First-principles data

crystal  symmetry  case  theory  remark  magnetic moment [Bohr magnetons per atom]
IrCo3Ni (11-20)  #160  3.8 Å thin film  DFT-PBEsol  -  1.2
PtCo3Al4  #229  -  DFT-PBEsol  -  0.2
CoNiCu4  #166  -  DFT-r2SCAN  -  0.4
Ir3RhCo4 (11-20)  #160  4.0 Å thin film  DFT-r2SCAN  doubtful  0.9
Pt6Ni5P  Immm  (001) surface, 5.7 Å film  HSE12s  doubtful: the run may have ended in a false, metastable or unconverged electronic or spin state  0.7
CoNiCu (1 0 0)  #129  3.7 Å thin film  DFT-HSE06  -  0.9
Ta2VFe  P4/mmm  (110) surface, 8.7 Å film  DFT-HSE06  -  0.6
HfNi6Zn  P-6m2  -  DFT-PBEsol  -  0.0
MoPt6Ni5  -  (001) film, about 11 Å thick ({110} on the underlying tetragonal axes), with Co for the outermost Ni  DFT-PBEsol  -  0.4
Pd3NiCu2  #123  -  rev-vdW-DF2+SOC  -  0.2
Rb2PuCl6  #164  -  DFT-PBEsol  -  0.4
K2IrO4  C2/m  (001) surface, 11.6 Å film  DFT (LDA)  doubtful: the smearing may have much effect on the result  0.1
K2MnHgCl6  P-1  (110) surface, 14.4 Å film  DFT-r2SCAN  not the ground state  0.5
CrNbCN (11-20)  #160  4.6 Å thin film  DFT-r2SCAN  -  0.7
Ti3Sn  -  (110) film, about 10 Å thick, with Pb for the outermost Sn  DFT-PBEsol  -  0.1
VNbO4  #15  -  DFT-HSE06  -  0.3